PBEsol predicts that Hf2CS MAX phase (space group P63/mmc) has a formation energy of -1.45 eV per atom.
MACE-MPA-0 (machine-learned potential) gives trigonal CuBiO2 (space group P3m1) a formation energy of -0.75 eV per atom.
RPBE gives Pb2ZrHfO6 (space group P4/mmm) a formation energy of -2.35 eV per atom.
rev-vdW-DF2 gives trigonal Pb2Mo3C3Sn2 (space group P3m1) a formation energy of 0.46 eV per atom.